- O vacancy near the interface of SiO2 on the (0001) and (000-1) faces of 4H-SiC, 5.2 Å into the amorphous SiO2 from interface 1, the Si face, (0001), of 4H-SiC against SiO2, total charge 0, reaction: Si-Si + H2O → Si-OH + H-Si: RPBE + transition-state theory with a kT/h prefactor (remark: one path at one site in one model; not checked against measurements) log10 of the zero-point-corrected forward rate per second (at 125 °C) -4.0, log10 of the zero-point-corrected forward rate per second (at 400 °C) 3.2, log10 of the zero-point-corrected reverse rate per second (at 125 °C) -21.8, log10 of the zero-point-corrected reverse rate per second (at 400 °C) -7.4